Simulation summary

## ordered MgSb1.5As0.5 [No. 5]
HSEsol+SOC results
volume: 28 A^3/atom

## Mg5Sn3Se8 [R-3m]
PET-OMat-S (machine-learned potential) results
volume: 24 A^3/atom

## Zn6TaV3O16 [Cm]
DFT-HSE06 results
volume: 11 A^3/atom

## ordered InP0.4Sb0.6 [No. 119]
PET-OMat-S+D3(BJ) (machine-learned potential) results
volume: 31 A^3/atom